Task: estimate the HSE result for orthorhombic Zr2ScAs (Cmcm).
Answer: lowest optical phonon at the zone centre (negative if imaginary) 104.6 cm⁻¹

Q: What does DD-RSH-CAM give for B3 BeS (+1.5% biaxial strain parallel to (111))?
A: The calculated smallest direct gap is 7.158 eV.

Task: estimate the rVV10 result for monoclinic C6F4BrNO (P2_1).
Answer: calculated smallest direct gap 0.792 eV

Q: What does GGA-PBEsol give for trigonal LiRbGeF6 (P312)?
A: The lowest optical phonon at the zone centre (negative if imaginary) is 66.54 cm⁻¹, the mean electronic relative permittivity is 1.938, the onset of strong absorption (10 per μm) is 7.022 eV, the reflectance at 589 nm is 3.128 %, the refractive index at 589 nm is 1.430 and the extinction coefficient at 589 nm is 0.000.

Q: What does MACE-MPA-0 (machine-learned potential) give for cubic Zn4Pt4RhIr3Mg4 (P-43m)?
A: The shear modulus (Hill average) is 55.54 GPa, the Young's modulus (Hill average) is 149.1 GPa, the elastic constant C11 is 187.2 GPa, the elastic constant C12 is 142.7 GPa, the elastic constant C44 is 100.8 GPa and the Poisson's ratio (Hill average) is 0.342.

Task: estimate the r²SCAN result for orthorhombic Cu5Rh2Ni (Pmmm).
Answer: formation energy 0.08 eV/atom

Q: What does r2SCAN+rVV10 give for triclinic C10H6Cl2N2S2 (P-1) (under 4 GPa)?
A: The electron effective mass is 0.73 m_e.

Task: estimate the GGA-PBEsol result for cubic AlIrNbLi (F-43m).
Answer: bulk modulus 180 GPa